Simulation summary

Compound; System; Method; Remark; Quadrupole coupling C_Q of ⁶⁷Zn [MHz]
a-InGaZnO4 (cooling rate 3 K/ps); Zn atom (bonded to 4 O at 1.93 to 1.96 Å), sample 1, generated by quenching, no defect introduced; r2SCAN with semicore states; "such values missed their lab check; a learned potential made the glass; the sign means little, as η is near 1"; -14.8